Simulation summary

Compound  System  Theory  Remark  Surface stress f along the 5.09 Å cell axis (f > 0 for tension) [N/m]  Surface stress perpendicular to the 5.09 Å cell edge (tensile positive) [N/m]  Absolute in-plane shear surface stress parallel to the 5.09 Å cell edge [N/m]
unsupported 8-cation-layer HfO₂ (011) slab cleaved from the monoclinic P21/c phase  1×2 in-plane supercell, unpassivated  r2SCAN+rVV10  not checked against measurements  -1.66  2.10  0.31